r²SCAN run on trigonal Sn2Pt3PdLa2 [P3m1, trigonal] finished: optical dielectric constant (real part, 633 nm) = -0.93, ε2 at 633 nm = 8.5
r²SCAN run on trigonal Am2ThO6 [P-3m1, trigonal] finished: optical dielectric constant (real part, 633 nm) = 3.1, ε2 at 633 nm = 0.95
r²SCAN run on rhombohedral Pd2ScLa [R-3m, rhombohedral] finished: optical dielectric constant (real part, 633 nm) = -6.0, ε2 at 633 nm = 16
r²SCAN run on La2CeYN4 [P2/m] finished: optical dielectric constant (real part, 633 nm) = 6.4, ε2 at 633 nm = 2.1
r²SCAN run on orthorhombic AgLa4GeN [Cmcm, orthorhombic] finished: optical dielectric constant (real part, 633 nm) = 0.09, ε2 at 633 nm = 14
r²SCAN run on tetragonal Mg4Ca5Ba [P4/mmm, tetragonal] finished: optical dielectric constant (real part, 633 nm) = -7.7, ε2 at 633 nm = 8.7
r²SCAN run on Li2AuGa [F-43m] finished: optical dielectric constant (real part, 633 nm) = -16, ε2 at 633 nm = 3.8
r²SCAN run on La7Co2Ag2 [Imm2] finished: optical dielectric constant (real part, 633 nm) = -8.7, ε2 at 633 nm = 21
r²SCAN run on LaZr4N6 [Cmcm] finished: optical dielectric constant (real part, 633 nm) = 5.8, ε2 at 633 nm = 0.93
r²SCAN run on orthorhombic ZnCu2NiLa [Imm2, orthorhombic] finished: optical dielectric constant (real part, 633 nm) = -6.7, ε2 at 633 nm = 18
r²SCAN run on PuPt5 [F-43m] finished: optical dielectric constant (real part, 633 nm) = -6.4, ε2 at 633 nm = 25
r²SCAN run on monoclinic BiSc6As2P3 [C2/m, monoclinic] finished: optical dielectric constant (real part, 633 nm) = 8.2, ε2 at 633 nm = 13
r²SCAN run on Ti3Pt7 [C2/m] finished: optical dielectric constant (real part, 633 nm) = 16, ε2 at 633 nm = 33
r²SCAN run on cubic BiAuCu4 [F-43m, cubic] finished: optical dielectric constant (real part, 633 nm) = -11, ε2 at 633 nm = 18
r²SCAN run on BaNiIn3 [I4mm] finished: optical dielectric constant (real part, 633 nm) = -2.9, ε2 at 633 nm = 15
r²SCAN run on orthorhombic Zn2Cu2La3Si4 [Immm, orthorhombic] finished: optical dielectric constant (real part, 633 nm) = 9.7, ε2 at 633 nm = 19
r²SCAN run on TaV6Mo5 [Cmmm] finished: optical dielectric constant (real part, 633 nm) = -0.28, ε2 at 633 nm = 28
r²SCAN run on monoclinic Ag5TeO4 [C2/m, monoclinic] finished: optical dielectric constant (real part, 633 nm) = 1.8, ε2 at 633 nm = 3.5
r2SCAN+rVV10 run on HfZrBi4 [P2/m] finished: optical dielectric constant (real part, 633 nm) = -4.1, ε2 at 633 nm = 33
r²SCAN run on trigonal In2NbTi3 [P-3m1, trigonal] finished: optical dielectric constant (real part, 633 nm) = 0.87, ε2 at 633 nm = 27
r²SCAN run on tetragonal AuPdNiSc [I-4m2, tetragonal] finished: optical dielectric constant (real part, 633 nm) = 0.39, ε2 at 633 nm = 23
r²SCAN run on tetragonal InAu4Cu4 [I4/m, tetragonal] finished: optical dielectric constant (real part, 633 nm) = -11, ε2 at 633 nm = 7.5
r²SCAN run on SrIn5Al [P4/mmm] finished: optical dielectric constant (real part, 633 nm) = -21, ε2 at 633 nm = 17
r²SCAN run on tetragonal AgCu2Zr2 [P4/mbm, tetragonal] finished: optical dielectric constant (real part, 633 nm) = 0.49, ε2 at 633 nm = 17
r²SCAN run on triclinic Mo2Ta5 [P-1, triclinic] finished: optical dielectric constant (real part, 633 nm) = -2.4, ε2 at 633 nm = 21
r²SCAN run on tetragonal Ga6Yb [P4/nbm, tetragonal] finished: optical dielectric constant (real part, 633 nm) = 3.8, ε2 at 633 nm = 35
r2SCAN+U run on rhombohedral Cr3ZnNa4O8 [R-3m, rhombohedral] finished: optical dielectric constant (real part, 633 nm) = 3.3, ε2 at 633 nm = 0.40
r²SCAN run on orthorhombic Al5Pt2Ca [Immm, orthorhombic] finished: optical dielectric constant (real part, 633 nm) = -2.8, ε2 at 633 nm = 19
r²SCAN run on monoclinic Ir2B3 [C2/m, monoclinic] finished: optical dielectric constant (real part, 633 nm) = 8.4, ε2 at 633 nm = 17
r²SCAN run on cubic IrFe3 [Fm-3m, cubic] finished: optical dielectric constant (real part, 633 nm) = -3.4, ε2 at 633 nm = 24
r²SCAN run on tetragonal Zr2ScSi2 [P4/mbm, tetragonal] finished: optical dielectric constant (real part, 633 nm) = 7.6, ε2 at 633 nm = 21
r²SCAN run on La3Mg3Ir2Pt [P-62m] finished: optical dielectric constant (real part, 633 nm) = -1.8, ε2 at 633 nm = 18